Computed values

At the DFT (r2SCAN) level, an In atom (bonded to 6 O; 3.67 Å from the defect) at an O vacancy (charge +2; the missing O was bonded to 2 In and 2 Zn; nearest metals Zn at 2.1 Å, In at 2.4 Å, Zn at 2.5 Å, In at 2.7 Å and In at 3.2 Å) in In-Zn-O in the amorphous phase (In:Zn at. ratio 2:1) (remark: such values missed their lab check, which had only other elements; a learned potential made the glass) shows an indium-115 quadrupolar coupling C_Q of 110 MHz and an asymmetry parameter η of the electric field gradient tensor of 0.47.
At the HSE06 on r2SCAN geometries level, an In atom (bonded to 6 O at 2.16 to 2.24 Å) in In-Ga-O in the amorphous phase (In:Ga at. ratio 2:1) (pristine, quenched model 3) (remark: such values missed their lab check, which had only other elements; a learned potential made the glass) shows an indium-115 quadrupolar coupling C_Q of -66 MHz.